DFT results

| Compound | Case | Theory | Distance between Cu and its 3 nearest O neighbours [Å] | Radial force constant kr between Cu and each of its 3 nearest O neighbours [eV/Å²] | Distance from Cu to each of its 4th through 6th closest O neighbors [Å] | Bond-stretching force constant k between Cu and its 4th through 6th closest O atoms [eV/Å²] |
|---|---|---|---|---|---|---|
| corundum-type Ga2O3 | Cu substituting for Ga, charge q = 0, 2S = 2 | HSE | 1.96 | 5.1 | 2.03 | 3.2 |